{"compound": "D011 NiAl₃", "system": "single-crystalline, (011) top surface, I ∥ [100], specularity parameter p = 0 at all surfaces", "method": "r²SCAN + a Boltzmann size-effect model", "remark": "not checked against measurements; its bulk resistivity comes from a calculation that missed its lab check", "square-wire resistivity at 295 K (5 nm wide) [μΩ cm]": 52.3, "square-wire resistivity at 295 K (10 nm wide) [μΩ cm]": 32.8, "square-wire resistivity at 295 K (20 nm wide) [μΩ cm]": 23.0}
{"compound": "Pd₂CaP₂", "space_group": "#139", "system": "J ⟂ [010] within the (101) surface plane, single crystal, Fuchs-Sondheimer-type diffuse surfaces with p = 0", "method": "r²SCAN + a Boltzmann size-effect model", "remark": "not checked against measurements; its bulk resistivity comes from a calculation that missed its lab check", "square-wire resistivity at 295 K (5 nm wide) [μΩ cm]": 29.9, "square-wire resistivity at 295 K (10 nm wide) [μΩ cm]": 22.2, "square-wire resistivity at 295 K (20 nm wide) [μΩ cm]": 18.3}
{"compound": "Cu₂YSi₂", "space_group": "#139", "system": "single-crystalline, (100) top surface, I ∥ [010], specularity parameter p = 0 at all surfaces", "method": "r²SCAN + a Boltzmann size-effect model", "remark": "not checked against measurements; its bulk resistivity comes from a calculation that missed its lab check", "square-wire resistivity at 295 K (5 nm wide) [μΩ cm]": 48.9, "square-wire resistivity at 295 K (10 nm wide) [μΩ cm]": 29.1, "square-wire resistivity at 295 K (20 nm wide) [μΩ cm]": 19.1}
{"compound": "CaNi2Si2", "space_group": "I4/mmm", "system": "(110) top surface, current along [1-11], single crystal with fully diffuse surfaces", "method": "r²SCAN + a Boltzmann size-effect model", "remark": "not checked against measurements; its bulk resistivity comes from a calculation that missed its lab check", "square-wire resistivity at 295 K (5 nm wide) [μΩ cm]": 32.2, "square-wire resistivity at 295 K (10 nm wide) [μΩ cm]": 22.0, "square-wire resistivity at 295 K (20 nm wide) [μΩ cm]": 16.9}
{"compound": "SnCuMg", "space_group": "#216", "system": "orientation-averaged, single crystal, diffuse surface scattering (p = 0)", "method": "r²SCAN + a Boltzmann size-effect model", "remark": "not checked against measurements; its bulk resistivity comes from a calculation that missed its lab check", "square-wire resistivity at 295 K (5 nm wide) [μΩ cm]": 26.4, "square-wire resistivity at 295 K (10 nm wide) [μΩ cm]": 16.1, "square-wire resistivity at 295 K (20 nm wide) [μΩ cm]": 10.8, "square-wire resistivity at 295 K (50 nm wide) [μΩ cm]": 7.67}
{"compound": "Ir₃LuB₂", "space_group": "#191", "system": "J ⟂ [0001] within the (101̄0) surface plane, single crystal, Fuchs-Sondheimer-type diffuse surfaces with p = 0", "method": "RPBE + a Boltzmann size-effect model", "remark": "not checked against measurements; its bulk resistivity comes from a calculation that missed its lab check; the phonons aren't converged; the lattice has imaginary phonons at 295 K in one or more functionals", "square-wire resistivity at 295 K (5 nm wide) [μΩ cm]": 180, "square-wire resistivity at 295 K (10 nm wide) [μΩ cm]": 146, "square-wire resistivity at 295 K (20 nm wide) [μΩ cm]": 130}
{"compound": "SrNi2Ge", "space_group": "P63/mmc", "system": "(10-10) top surface, current along [-12-10], single crystal with fully diffuse surfaces", "method": "r²SCAN + a Boltzmann size-effect model", "remark": "not checked against measurements; its bulk resistivity comes from a calculation that missed its lab check", "square-wire resistivity at 295 K (5 nm wide) [μΩ cm]": 19.1, "square-wire resistivity at 295 K (10 nm wide) [μΩ cm]": 13.3, "square-wire resistivity at 295 K (20 nm wide) [μΩ cm]": 10.4}
{"compound": "ScPd", "space_group": "Pm-3m", "system": "averaged over orientations, single crystal with fully diffuse surfaces", "method": "r²SCAN + a Boltzmann size-effect model", "remark": "not checked against measurements; its bulk resistivity comes from a calculation that missed its lab check", "square-wire resistivity at 295 K (5 nm wide) [μΩ cm]": 26.5, "square-wire resistivity at 295 K (10 nm wide) [μΩ cm]": 18.0, "square-wire resistivity at 295 K (20 nm wide) [μΩ cm]": 13.9, "square-wire resistivity at 295 K (50 nm wide) [μΩ cm]": 11.6}
{"compound": "NiSc", "space_group": "#221", "system": "orientation-averaged, single crystal, diffuse surface scattering (p = 0)", "method": "PBEsol + a Boltzmann size-effect model", "remark": "not checked against measurements; its bulk resistivity comes from a calculation that missed its lab check", "square-wire resistivity at 295 K (5 nm wide) [μΩ cm]": 22.7, "square-wire resistivity at 295 K (10 nm wide) [μΩ cm]": 15.2, "square-wire resistivity at 295 K (20 nm wide) [μΩ cm]": 11.5, "square-wire resistivity at 295 K (50 nm wide) [μΩ cm]": 9.39}
{"compound": "Cd₂Lu", "space_group": "#191", "system": "single-crystalline, (0001) top surface, I ∥ [112̄0], specularity parameter p = 0 at all surfaces", "method": "PBEsol + a Boltzmann size-effect model", "remark": "not checked against measurements; its bulk resistivity comes from a calculation that missed its lab check; the phonons aren't converged; the lattice has imaginary phonons at 295 K in one or more functionals", "square-wire resistivity at 295 K (5 nm wide) [μΩ cm]": 38.3, "square-wire resistivity at 295 K (10 nm wide) [μΩ cm]": 28.1, "square-wire resistivity at 295 K (20 nm wide) [μΩ cm]": 22.9}
{"compound": "B20 CoSi", "space_group": "P213", "system": "(110) top surface, current in that plane and perpendicular to [001], single crystal with fully diffuse surfaces", "method": "r²SCAN + a Boltzmann size-effect model", "remark": "not checked against measurements; its bulk resistivity comes from a calculation that missed its lab check; leaves out conduction by topological surface states", "square-wire resistivity at 295 K (5 nm wide) [μΩ cm]": 365, "square-wire resistivity at 295 K (10 nm wide) [μΩ cm]": 230, "square-wire resistivity at 295 K (20 nm wide) [μΩ cm]": 155}
{"compound": "In₂PdLi", "space_group": "#225", "system": "J ⟂ [110] within the (001) surface plane, single crystal, Fuchs-Sondheimer-type diffuse surfaces with p = 0", "method": "r²SCAN + a Boltzmann size-effect model", "remark": "not checked against measurements; its bulk resistivity comes from a calculation that missed its lab check", "square-wire resistivity at 295 K (5 nm wide) [μΩ cm]": 36.1, "square-wire resistivity at 295 K (10 nm wide) [μΩ cm]": 22.6, "square-wire resistivity at 295 K (20 nm wide) [μΩ cm]": 15.7}
{"compound": "LaPd2Si2", "space_group": "I4/mmm", "system": "(111) top surface, current along [1-10], single crystal with fully diffuse surfaces", "method": "r²SCAN + a Boltzmann size-effect model", "remark": "not checked against measurements; its bulk resistivity comes from a calculation that missed its lab check", "square-wire resistivity at 295 K (5 nm wide) [μΩ cm]": 54.9, "square-wire resistivity at 295 K (10 nm wide) [μΩ cm]": 40.4, "square-wire resistivity at 295 K (20 nm wide) [μΩ cm]": 32.6}
{"compound": "Mo₃B₂", "space_group": "#127", "system": "J ⟂ [100] within the (001) surface plane, single crystal, Fuchs-Sondheimer-type diffuse surfaces with p = 0", "method": "r²SCAN + a Boltzmann size-effect model", "remark": "not checked against measurements; its bulk resistivity comes from a calculation that missed its lab check", "square-wire resistivity at 295 K (5 nm wide) [μΩ cm]": 35.3, "square-wire resistivity at 295 K (10 nm wide) [μΩ cm]": 26.8, "square-wire resistivity at 295 K (20 nm wide) [μΩ cm]": 22.7}
{"compound": "PtIn2", "space_group": "Fm-3m", "system": "(001) top surface, current in that plane and perpendicular to [110], single crystal with fully diffuse surfaces", "method": "r²SCAN + a Boltzmann size-effect model", "remark": "not checked against measurements; its bulk resistivity comes from a calculation that missed its lab check", "square-wire resistivity at 295 K (5 nm wide) [μΩ cm]": 26.0, "square-wire resistivity at 295 K (10 nm wide) [μΩ cm]": 15.6, "square-wire resistivity at 295 K (20 nm wide) [μΩ cm]": 10.4}
{"compound": "Ni₄LuB", "space_group": "#191", "system": "orientation-averaged, single crystal, diffuse surface scattering (p = 0)", "method": "RPBE + a Boltzmann size-effect model", "remark": "not checked against measurements; its bulk resistivity comes from a calculation that missed its lab check", "square-wire resistivity at 295 K (5 nm wide) [μΩ cm]": 61.6, "square-wire resistivity at 295 K (10 nm wide) [μΩ cm]": 41.4, "square-wire resistivity at 295 K (20 nm wide) [μΩ cm]": 31.1, "square-wire resistivity at 295 K (50 nm wide) [μΩ cm]": 25.1}
{"compound": "Ni₂YSi₂", "space_group": "#139", "system": "single-crystalline, (101) top surface, I ∥ [010], specularity parameter p = 0 at all surfaces", "method": "r²SCAN + a Boltzmann size-effect model", "remark": "not checked against measurements; its bulk resistivity comes from a calculation that missed its lab check", "square-wire resistivity at 295 K (5 nm wide) [μΩ cm]": 48.3, "square-wire resistivity at 295 K (10 nm wide) [μΩ cm]": 34.5, "square-wire resistivity at 295 K (20 nm wide) [μΩ cm]": 27.5}
{"compound": "Rh₃Nb", "space_group": "#194", "system": "J ⟂ [0001] within the (101̄0) surface plane, single crystal, Fuchs-Sondheimer-type diffuse surfaces with p = 0", "method": "r²SCAN + a Boltzmann size-effect model", "remark": "not checked against measurements; its bulk resistivity comes from a calculation that missed its lab check", "square-wire resistivity at 295 K (5 nm wide) [μΩ cm]": 29.5, "square-wire resistivity at 295 K (10 nm wide) [μΩ cm]": 20.4, "square-wire resistivity at 295 K (20 nm wide) [μΩ cm]": 15.7}
{"compound": "CoW₂B₂", "space_group": "#71", "system": "J ⟂ [100] within the (001) surface plane, single crystal, Fuchs-Sondheimer-type diffuse surfaces with p = 0", "method": "r²SCAN + a Boltzmann size-effect model", "remark": "not checked against measurements; its bulk resistivity comes from a calculation that missed its lab check", "square-wire resistivity at 295 K (5 nm wide) [μΩ cm]": 27.1, "square-wire resistivity at 295 K (10 nm wide) [μΩ cm]": 20.0, "square-wire resistivity at 295 K (20 nm wide) [μΩ cm]": 16.5}
{"compound": "L12 Rh₃Hf", "system": "single-crystalline, (001) top surface, I ∥ [100], specularity parameter p = 0 at all surfaces", "method": "r²SCAN + a Boltzmann size-effect model", "remark": "not checked against measurements; its bulk resistivity comes from a calculation that missed its lab check", "square-wire resistivity at 295 K (5 nm wide) [μΩ cm]": 23.8, "square-wire resistivity at 295 K (10 nm wide) [μΩ cm]": 17.7, "square-wire resistivity at 295 K (20 nm wide) [μΩ cm]": 14.4}
{"compound": "CuNiSb₂", "space_group": "#164", "system": "orientation-averaged, single crystal, diffuse surface scattering (p = 0)", "method": "RPBE + a Boltzmann size-effect model", "remark": "not checked against measurements; its bulk resistivity comes from a calculation that missed its lab check", "square-wire resistivity at 295 K (5 nm wide) [μΩ cm]": 36.9, "square-wire resistivity at 295 K (10 nm wide) [μΩ cm]": 24.1, "square-wire resistivity at 295 K (20 nm wide) [μΩ cm]": 17.7, "square-wire resistivity at 295 K (50 nm wide) [μΩ cm]": 13.9}
{"compound": "RhNb", "space_group": "#51", "system": "single-crystalline, (010) top surface, I ∥ [001], specularity parameter p = 0 at all surfaces", "method": "PBEsol + a Boltzmann size-effect model", "remark": "not checked against measurements; its bulk resistivity comes from a calculation that missed its lab check; the lattice has imaginary phonons at 295 K in one or more functionals", "square-wire resistivity at 295 K (5 nm wide) [μΩ cm]": 36.3, "square-wire resistivity at 295 K (10 nm wide) [μΩ cm]": 30.6, "square-wire resistivity at 295 K (20 nm wide) [μΩ cm]": 28.0}
{"compound": "C49 titanium disilicide", "space_group": "#63", "system": "J ⟂ [100] within the (001) surface plane, single crystal, Fuchs-Sondheimer-type diffuse surfaces with p = 0", "method": "r²SCAN + a Boltzmann size-effect model", "remark": "not checked against measurements; its bulk resistivity comes from a calculation that missed its lab check", "square-wire resistivity at 295 K (5 nm wide) [μΩ cm]": 136, "square-wire resistivity at 295 K (10 nm wide) [μΩ cm]": 86.5, "square-wire resistivity at 295 K (20 nm wide) [μΩ cm]": 61.2}
{"compound": "H-phase AlTi₂N", "system": "single-crystalline, (101̄0) top surface, I ∥ [1̄21̄0], specularity parameter p = 0 at all surfaces", "method": "r²SCAN + a Boltzmann size-effect model", "remark": "not checked against measurements; its bulk resistivity comes from a calculation that missed its lab check", "square-wire resistivity at 295 K (5 nm wide) [μΩ cm]": 36.4, "square-wire resistivity at 295 K (10 nm wide) [μΩ cm]": 26.0, "square-wire resistivity at 295 K (20 nm wide) [μΩ cm]": 20.6}
{"compound": "AlPdLu", "space_group": "#189", "system": "J ⟂ [1̄21̄0] within the (101̄1) surface plane, single crystal, Fuchs-Sondheimer-type diffuse surfaces with p = 0", "method": "PBEsol + a Boltzmann size-effect model", "remark": "not checked against measurements; its bulk resistivity comes from a calculation that missed its lab check; the lattice has imaginary phonons at 295 K in one or more functionals", "square-wire resistivity at 295 K (5 nm wide) [μΩ cm]": 68.0, "square-wire resistivity at 295 K (10 nm wide) [μΩ cm]": 49.3, "square-wire resistivity at 295 K (20 nm wide) [μΩ cm]": 40.4}
{"compound": "NiAs-type nickel antimonide", "system": "J ⟂ [1̄21̄0] within the (101̄1) surface plane, single crystal, Fuchs-Sondheimer-type diffuse surfaces with p = 0", "method": "r²SCAN + a Boltzmann size-effect model", "remark": "not checked against measurements; its bulk resistivity comes from a calculation that missed its lab check", "square-wire resistivity at 295 K (5 nm wide) [μΩ cm]": 30.6, "square-wire resistivity at 295 K (10 nm wide) [μΩ cm]": 19.5, "square-wire resistivity at 295 K (20 nm wide) [μΩ cm]": 13.9}
{"compound": "scandium monogermanide", "space_group": "#63", "system": "single-crystalline, (010) top surface, I ∥ [001], specularity parameter p = 0 at all surfaces", "method": "r²SCAN + a Boltzmann size-effect model", "remark": "not checked against measurements; its bulk resistivity comes from a calculation that missed its lab check", "square-wire resistivity at 295 K (5 nm wide) [μΩ cm]": 20.4, "square-wire resistivity at 295 K (10 nm wide) [μΩ cm]": 15.7, "square-wire resistivity at 295 K (20 nm wide) [μΩ cm]": 13.2}
{"compound": "AlAu", "space_group": "#11", "system": "orientation-averaged, single crystal, diffuse surface scattering (p = 0)", "method": "r²SCAN + spin-orbit coupling + a Boltzmann size-effect model", "remark": "not checked against measurements; its bulk resistivity comes from a calculation that missed its lab check", "square-wire resistivity at 295 K (5 nm wide) [μΩ cm]": 48.0, "square-wire resistivity at 295 K (10 nm wide) [μΩ cm]": 31.6, "square-wire resistivity at 295 K (20 nm wide) [μΩ cm]": 23.3, "square-wire resistivity at 295 K (50 nm wide) [μΩ cm]": 18.5}
{"compound": "Heusler AlHfNi₂", "system": "single-crystalline, (111) top surface, I ∥ [101̄], specularity parameter p = 0 at all surfaces", "method": "r²SCAN + a Boltzmann size-effect model", "remark": "not checked against measurements; its bulk resistivity comes from a calculation that missed its lab check", "square-wire resistivity at 295 K (5 nm wide) [μΩ cm]": 60.5, "square-wire resistivity at 295 K (10 nm wide) [μΩ cm]": 49.1, "square-wire resistivity at 295 K (20 nm wide) [μΩ cm]": 43.6}
{"compound": "C40 VSi2", "space_group": "P6222", "system": "(10-11) top surface, current along [-12-10], single crystal with fully diffuse surfaces", "method": "r²SCAN + a Boltzmann size-effect model", "remark": "not checked against measurements; its bulk resistivity comes from a calculation that missed its lab check", "square-wire resistivity at 295 K (5 nm wide) [μΩ cm]": 101, "square-wire resistivity at 295 K (10 nm wide) [μΩ cm]": 85.5, "square-wire resistivity at 295 K (20 nm wide) [μΩ cm]": 77.5}
{"compound": "A15 Mo₃Ge", "space_group": "#223", "system": "single-crystalline, (001) top surface, I ∥ [100], specularity parameter p = 0 at all surfaces", "method": "r²SCAN + a Boltzmann size-effect model", "remark": "not checked against measurements; its bulk resistivity comes from a calculation that missed its lab check", "square-wire resistivity at 295 K (5 nm wide) [μΩ cm]": 34.9, "square-wire resistivity at 295 K (10 nm wide) [μΩ cm]": 24.6, "square-wire resistivity at 295 K (20 nm wide) [μΩ cm]": 19.6}
{"compound": "Heusler InNi₂Mg", "system": "orientation-averaged, single crystal, diffuse surface scattering (p = 0)", "method": "RPBE + a Boltzmann size-effect model", "remark": "not checked against measurements; its bulk resistivity comes from a calculation that missed its lab check", "square-wire resistivity at 295 K (5 nm wide) [μΩ cm]": 23.7, "square-wire resistivity at 295 K (10 nm wide) [μΩ cm]": 15.6, "square-wire resistivity at 295 K (20 nm wide) [μΩ cm]": 11.4, "square-wire resistivity at 295 K (50 nm wide) [μΩ cm]": 8.75}